Calculated properties

At the DFT (r2SCAN) level, Hf2Zn2GeSi (Pmn21) shows a shear modulus μ of 74 GPa and an elastic modulus of 188 GPa.